formula  symmetry  case  method  remark  core-level Sc 2p binding-energy shift (relative to Sc on Hf's site at charge -1) [eV]
monoclinic HfO2  P21/c  Sc on Hf's site next to Sc on Hf's site, charge 0, atom: Sc with 6 O at 2.06 to 2.25 Å, part of the defect  PBEsol ΔSCF on r2SCAN geometries  such values missed their lab check, which had only other elements  0.28